KH$_{2}$C$_{10}$O$_{8}$S$_{4}$ (P-1) / r²SCAN / formation energy: -0.61 eV per atom
CaPd$_{2}$Ga$_{2}$ (I4/mmm) / r²SCAN / resistivity times mean free path along worst axis: 14.7 ×10⁻¹⁶ Ω m²
C$_{12}$H$_{12}$CuN$_{2}$O$_{7}$S (P-1) / r²SCAN+rVV10 / electrons per atom (filled shells, N 2p): 3.7 / band centre from the valence band top (filled shells, N 2p): -6.18 eV / electrons per atom (filled shells, H 1s): 0.6 / band centre from the valence band top (filled shells, H 1s): -6.82 eV / electrons per atom (filled shells, Cu 3d): 9.2 / band centre from the valence band top (filled shells, Cu 3d): -2.02 eV
CaSn(AsO$_{4}$)$_{2}$ (C2/m) / r²SCAN / elastic constant (C11): 82.1 GPa / elastic constant (C12): 47.6 GPa / elastic constant (C13): 31.9 GPa / elastic constant (C22): 215 GPa / elastic constant (C23): 55.5 GPa / elastic constant (C33): 111 GPa
Mn$_{3}$Ga$_{4}$ (C2/m) / r²SCAN / log moment slope with log volume: 0.87 / hydrostatic bulk modulus: 76.3 GPa
MnHfN2 (I41/amd) / r²SCAN / mean interband ε2 from 800 to 2500 nm: 3.3
tetragonal Ag2ZnAlS4 (I-4, tetragonal) / r²SCAN / band centre from the Fermi level (filled shells, S 3p): -2.77 eV
K$_{3}$Al$_{4}$(PO$_{4}$)$_{2}$F$_{9}$ (P2$_{1}$/m) / r²SCAN+SOC / r2SCAN gap with the coupling: 6.42 eV
BeS (R3m) / r²SCAN / gap slope with pressure: -22.4 meV/GPa / calculated gap slope with log volume: 2.18 eV / calculated least direct gap slope with log volume: 0.74 eV / hydrostatic bulk modulus: 97.5 GPa [expt.: BeS (F-43m): bulk modulus = 105 GPa]
Ba2Pt3O8 (R-3m) / r²SCAN / elastic constant (C11): 200 GPa / elastic constant (C12): 105 GPa / elastic constant (C13): 82.9 GPa / elastic constant (C33): 144 GPa / elastic constant (C44): 22.2 GPa / elastic constant (C14): -10.4 GPa
In$_{3}$Ga$_{2}$F$_{9}$ (R-3c) / r²SCAN / volume: 16.5 Å³ per atom
Ca5Rh12Ga7 (R-3m) / r²SCAN / width of hyperbolic range: 0.00 eV / mean interband ε2 from 800 to 2500 nm: 46